Q: What does DD-RSH-CAM give for a phosphorus dopant on a selenium site in ordered ZnSe0.25S0.75 (P-43m) (chemically ordered alloy)?
A: The closest phosphorus–zinc distance, charge state -1 is 2.29 angstrom and the Δr(P) from the lattice site, q = -1 is 0.01 angstrom.